DFT results

Crystal; Space group; System; Theory; Magnetic moment per atom [Bohr magnetons per atom]
monoclinic Mg4NiO5; C2/m; ++− spin pattern; WC; 0.07